{"compound": "Al3CuAs2Se2", "space_group": "P-4m2", "system": "n-type conduction", "method": "HSE06 with spin–orbit coupling", "maximum PF/τ at 900 K with a Seebeck coefficient of at least 100 μV/K in magnitude [×10¹⁰ W/(m K² s)]": 50}